Formula; Functional; Shortest interfacial Ti–Al bond, adsorbate Ti to surface Al [Å]; Nearest-neighbour distance from adsorbate Ti to surface Ti [Å]; Shortest interfacial C–Al bond, adsorbate C to surface Al [Å]; Shortest interfacial N–Al bond, adsorbate N to surface Al [Å]; Shortest interfacial Cl–Al bond, adsorbate Cl to surface Al [Å]; r_max(Ti–C), adsorbate-internal bonds [Å]
Ti(N(CH3)2)2(C2H5)Cl adsorbed on Al-terminated γ-TiAl(110); rev-vdW-DF2; 2.77; 2.85; 2.40; 1.95; 2.42; 2.51